compound	system	method	remark	²⁹Si isotropic hf coupling (Axx + Ayy + Azz)/3 [MHz]	axial spin-dipolar term b of the ²⁹Si A-tensor (A∥ = a_iso + 2b) [MHz]
diamond cubic Si	interstitial gold (Auᵢ), charge 0, spin 1/2, about Td symmetry, nucleus: Si with 4 Si at 2.35 to 2.44 Å and 1 Au at 2.77 Å, 2.77 Å from the atom with the most spin, mean of 6 alike	PBEsol on HSE06 geometries	this charge is never the stable one; probably depends on the cell's size; the isotropic part lacks core polarization	-22.0	0.21
4H-SiC	vacancy–arsenic complex (V_C–As_Si), 4H polytype, charge 0, spin 1/2, on the hexagonal site of Si and the quasi-cubic site of C, about Cs symmetry, nucleus: Si with 3 C at 1.88 Å, with the most spin	DD-PBE0 on HSE06 geometries	the isotropic part lacks core polarization	-400	-48.8